Computed values

When CH3C(O)CHC(CH2)O* → CH2C(O)CHC(CH2)O* + H* on Ru(10-15) is calculated with rev-vdW-DF2 (remark: this method missed its lab check), the transition-state energy relative to the adsorbed reactant is 0.23 eV. When the reaction CHC* → C2* + H* on Mo(110) is calculated with optB88-vdW//rev-vdW-DF2 (remark: the same calculation in rev-vdW-DF2 missed its lab check), the transition-state energy relative to the adsorbed reactant is 1.05 eV. When the reaction Rh(cyclo[CCH2CH2CHCHCH2CH2CH])(EtCp)* → Rh(EtCp)* + cyclo[CCH2CH2CHCHCH2CH2CH]* on Rh(211) is calculated with rev-vdW-DF2 (remark: this method missed its lab check; the saddle is mainly another motion than the bond's breaking), the transition-state energy relative to the adsorbed reactant is 0.41 eV.